Computed values

orthorhombic EuGdLuO4 (space group Pmc2_1) was studied in DFT-r2SCAN, where its density equals 8.99 g/cm^3, its signed distance to the hull of all other phases (positive above) equals 18 meV atom⁻¹ and its energy of cohesion equals 6.68 eV per atom. As measured, Ba2PbO4 (I4/mmm) has a density of 7.34 g/cm³ (tetragonal). Ruddlesden-Popper Ba2PbO4 (space group I4/mmm) was studied in DFT-r2SCAN, where its density equals 7.29 g/cm^3, its signed distance to the hull of all other phases (positive above) equals -23 meV atom⁻¹ and its energy of cohesion equals 4.82 eV per atom. Within DFT-r2SCAN, tetragonal SrMg2P2 (space group I4/mmm) is found to have a density of 2.90 g/cm^3, a signed distance to the hull of all other phases (positive above) of 143 meV atom⁻¹ and an energy of cohesion of 3.41 eV per atom. Within DFT-r2SCAN, NiGeTe (space group Pca21) is found to have a density of 7.71 g/cm^3, a signed distance to the hull of all other phases (positive above) of 76 meV atom⁻¹, an energy of cohesion of 3.73 eV per atom and an electronic DOS g(E_F) of 0.17 per eV per atom. When GeSb4Te7 (P-3m1) is measured, the density is 6.503 g/cm³ (trigonal, calculated from lattice parameters). Within r2SCAN+rVV10, hexagonal GeSb4Te7 (space group P-3m1) is found to have a density of 6.35 g/cm^3, a signed distance to the hull of all other phases (positive above) of 2 meV atom⁻¹ and an energy of cohesion of 2.85 eV per atom. SrRuNbO6 (space group P-31m) was studied in DFT-r2SCAN, where its density equals 4.95 g/cm^3, its signed distance to the hull of all other phases (positive above) equals 19 meV atom⁻¹ and its energy of cohesion equals 5.89 eV per atom. tetragonal CsMnO2 (space group I-4) was studied in r2SCAN+U, where its density equals 4.83 g/cm^3 and its electronic DOS g(E_F) equals 0.247 per eV per atom. In the lab, CaTiO3 (perovskite, Pnma) shows a density of 4 g/cm³ (specific gravity). rhombohedral CaTiO3 (space group R-3) was studied in DFT-PBE, where its density equals 3.64 g/cm^3, its signed distance to the hull of all other phases (positive above) equals 27 meV atom⁻¹ and its energy of cohesion equals 6.43 eV per atom. Within DFT-PBE, hexagonal SmPt2B (space group P6_222) is found to have a density of 13.45 g/cm^3, a signed distance to the hull of all other phases (positive above) of -63 meV atom⁻¹ and an electronic DOS g(E_F) of 0.25 per eV per atom. MgMn5O8 (space group I-4m2) was studied in r2SCAN+U, where its density equals 4.55 g/cm^3 and its signed distance to the hull of all other phases (positive above) equals -2 meV atom⁻¹. Within r2SCAN+U, Na2CrF4 (space group P21/c) is found to have a density of 3.27 g/cm^3 and a signed distance to the hull of all other phases (positive above) of 68 meV atom⁻¹. tetragonal NaGaSe2 (space group I-42d) was studied in DFT-PBE, where its density equals 3.77 g/cm^3 and its energy of cohesion equals 3.10 eV per atom. Within r2SCAN+U, double perovskite Lu2CoMnO6 is found to have a density of 8.72 g/cm^3 and a signed distance to the hull of all other phases (positive above) of -4 meV atom⁻¹. rhombohedral NiCoPt2O6 (space group R3) was studied in r2SCAN+U, where its density equals 9.37 g/cm^3 and its signed distance to the hull of all other phases (positive above) equals 34 meV atom⁻¹. Within r2SCAN+U, tetragonal FeGaO2F2 (space group I4_1md) is found to have a density of 5.01 g/cm^3 and a signed distance to the hull of all other phases (positive above) of 103 meV atom⁻¹. trigonal Rb2C6I (space group P-3m1) was studied in rev-vdW-DF2, where its density equals 3.56 g/cm^3, its signed distance to the hull of all other phases (positive above) equals 34 meV atom⁻¹ and its electronic DOS g(E_F) equals 0.28 per eV per atom. Within r2SCAN+rVV10, orthorhombic SrSn2Cl6 (space group Amm2) is found to have a density of 3.77 g/cm^3 and an energy of cohesion of 3.65 eV per atom. Hf3Os2Ge3 (space group Cmcm) was studied in DFT-r2SCAN, where its density equals 13.66 g/cm^3, its signed distance to the hull of all other phases (positive above) equals 129 meV atom⁻¹, its energy of cohesion equals 6.41 eV per atom and its electronic DOS g(E_F) equals 0.50 per eV per atom. Within DFT-r2SCAN, KMn2N2 (space group I4/mmm) is found to have a density of 3.88 g/cm^3, an energy of cohesion of 3.81 eV per atom and an electronic DOS g(E_F) of 0.824 per eV per atom. Au3I5 (space group I4/m) was studied in r2SCAN+D4, where its density equals 7.19 g/cm^3 and its signed distance to the hull of all other phases (positive above) equals 75 meV atom⁻¹. tetragonal Cs2PdF4 (space group I4/mmm) was studied in r2SCAN+rVV10, where its density equals 4.48 g/cm^3 and its energy of cohesion equals 3.76 eV per atom. HfMnNi2 (space group Fm-3m) was studied in DFT-r2SCAN, where its density equals 10.30 g/cm^3, its signed distance to the hull of all other phases (positive above) equals 49 meV atom⁻¹, its energy of cohesion equals 5.07 eV per atom and its electronic DOS g(E_F) equals 0.77 per eV per atom. cubic Ba2OsH6 (space group Fm-3m) was studied in r2SCAN+rVV10, where its density equals 6.09 g/cm^3, its signed distance to the hull of all other phases (positive above) equals -204 meV atom⁻¹ and its energy of cohesion equals 3.66 eV per atom. Within r2SCAN+rVV10, monoclinic CsCaMgCl5 (space group C2/c) is found to have a density of 2.46 g/cm^3, a signed distance to the hull of all other phases (positive above) of 73 meV atom⁻¹ and an energy of cohesion of 3.87 eV per atom. KPdAlBr6 (space group P21/m) was studied in r2SCAN+rVV10, where its density equals 3.78 g/cm^3 and its energy of cohesion equals 3.13 eV per atom. hexagonal La2Co2Cl (space group P-6m2) was studied in DFT-r2SCAN, where its density equals 6.15 g/cm^3. Within DFT-r2SCAN, Ni2BH (space group I4/mcm) is found to have a density of 7.64 g/cm^3, a signed distance to the hull of all other phases (positive above) of 114 meV atom⁻¹, an energy of cohesion of 4.56 eV per atom and an electronic DOS g(E_F) of 0.19 per eV per atom. Within r2SCAN+U, orthorhombic KMoF6 (space group Immm) is found to have a density of 2.22 g/cm^3 and a signed distance to the hull of all other phases (positive above) of 20 meV atom⁻¹. Within r2SCAN+U, tetragonal NiTa2O6 (space group P4_2/mnm) is found to have a density of 8.41 g/cm^3 and a signed distance to the hull of all other phases (positive above) of -35 meV atom⁻¹. tetragonal K3Mn2NiP3 (space group P4/nmm) was studied in DFT-r2SCAN, where its density equals 3.21 g/cm^3, its signed distance to the hull of all other phases (positive above) equals 28 meV atom⁻¹, its energy of cohesion equals 3.26 eV per atom and its electronic DOS g(E_F) equals 0.25 per eV per atom. As measured, Cu2ZnSiTe4 (stannite, I-42m) has a density of 5.77 g/cm³ (300 K, X-ray). Within DFT-r2SCAN, Cu2ZnSiTe4 (space group Pc) is found to have a density of 5.71 g/cm^3, a signed distance to the hull of all other phases (positive above) of 10 meV atom⁻¹ and an energy of cohesion of 3.10 eV per atom. Measurements on PbO (Pbcm) find a density of 9.641 g/cm³ (massicot (β), X-ray density). beta-PbO (space group Pbcm) was studied in optB86b-vdW, where its density equals 9.49 g/cm^3 and its signed distance to the hull of all other phases (positive above) equals -190 meV atom⁻¹.